Calculated properties

At the MACE-MPA-0 (machine-learned potential) level, MnPdPtCo intermetallic in P4mm (remark: doubtful: it relaxed to a cell whose proportions differ from the given one's by over 8%) shows a bulk modulus K of 153 GPa.

At the LDA level, MgFeO2 (magnesium iron oxide) in R-3m (uniaxial strain ∥ [1-100]: +3%) shows a mean density of states in a window of roughly ±0.2 eV centred on E_F of 0.458 states/eV per atom, a mean Fermi velocity ⟨v_F⟩ of 1.961 10⁵ m/s, a spin polarisation in the vicinity of the Fermi level of -100 % and a maximum local spin moment of 3.517 μB.

According to PBE0@PBE, Na2TaNbO6 (sodium tantalum niobium oxide) in P4/mmm ((001) biaxial strain, ε = -1.5%) has a computed energy band gap of 4.3 eV.

According to rVV10, HfTiO4 in R-3m has a reciprocal of the direction-averaged inverse hole effective mass of 0.657 m_0.

According to PBE, PbSi3C2Ge2 in P3m1 has a mean density of states in a window of roughly ±0.2 eV centred on E_F of 0.178 states/eV per atom.

At the PBE level, PtCrO2 (platinum chromium oxide) in R-3m (remark: not the ground state) shows a magnetization M of 0.7 μ_B/atom.

At the PBEsol level, Cd7Si (cadmium silicide) in P4/mmm (uniaxial strain ∥ [001]: +1%) shows a mass density of 8.226 g/cc and an average strain perpendicular to the loading direction of -0.289 %.

According to PBE, Nb2Co12P7 (niobium cobalt phosphide) in P-6 has a maximum local spin moment of 0.900 μB.

At the PBEsol level, AgCrO2 (silver chromium oxide) in C2/m shows a magnetization M of 0.0 μ_B/atom.

At the LDA level, MgGeN2 in P3m1 shows an electron band mass of 0.15 m_0.

At the PBE level, MgSi3 (magnesium silicide) in P-6m2 shows a lowest optical phonon frequency at Γ (imaginary shown as negative) of 102.9 cm-1.

According to LDA, Li2TaNbO6 in P4/mmm has a mass density of 5.368 g/cc, an average nearest-neighbor distance of 2.104 Å, an a-axis length of 3.901 Å, a unit cell dimension c of 7.801 Å and an average of the 12 shortest interatomic distances from the Li site of 2.759 Å.